Calculated properties

Al$_{2}$S$_{6}$Y$_{3}$ (C2/m) by LAK (remark: doubtful: it includes the strain energy of another functional's geometry) => formation energy -1.59 eV/atom
CrNi$_{4}$ (I4/m), (110)-oriented surface, 7.8 Å film by GGA-PBEsol => workfunction 4.62 eV